Calculated properties

Within TASK, a vacancy on the Ge site near the interface of SiO2 and relaxed Si0.25Ge0.75 (001) (2.1 Å deep in Si0.25Ge0.75 from interface 2, site coordinated by 2 Ge and 2 Si) (remark: one site in one model; the carrier is trapped on other atoms nearby; not converged with the cell's size; the same calculation in HSE06 missed its lab check) is found to have a (0/-1) charge transition level above the VBM of Si0.25Ge0.75 of 0.00 eV and a (-1/-2) charge transition level above the VBM of Si0.25Ge0.75 of 0.51 eV.